Computed values

| crystal | symmetry | method | result |
|---|---|---|---|
| V4O9 | C2/m | HSE | theoretical band gap 2.4 eV |
| orthorhombic YPd2 | Cmcm | r²SCAN | energy of formation -0.8 eV per atom |